amorphous HfO2 with no terminating surface groups, reaction [C2H6N]* + Ru(tmm)(CO)3 → [C2H6N]Ru(tmm)(CO)2* + CO (Ru(tmm)(CO)3 = tricarbonyl(trimethylenemethane)ruthenium) at a full inhibitor layer of (dimethylamino)trimethylsilane (bound by SiMe3(NMe2) → SiC3H9* + C2H6N*; 0.8 per nm²), supercell area of 1.19 nm²
functional: r2SCAN+rVV10
remark: an unconfirmed saddle; one patch of a glass that a learned potential made
dTS(Ru–N), reacting atoms: 3.26 Å
dTS(Ru–C), reacting atoms: 2.99 Å

bare TiN(100) surface, reaction [C6H6N]* + Ru(chd)(CO)3 → [C6H6N]Ru(chd)(CO)2* + CO (Ru(chd)(CO)3 = tricarbonyl(1,3-cyclohexadiene)ruthenium) at a full inhibitor layer of aniline (bound by aniline → C6H6N* + ½ H2; 4.5 per nm²), less one molecule per cell,, supercell area of 1.78 nm²
functional: r2SCAN+rVV10
remark: a spectator ligand has slipped on or left its metal; an unconfirmed saddle
dTS(Ru–N), reacting atoms: 2.28 Å
dTS(Ru–C), reacting atoms: 3.36 Å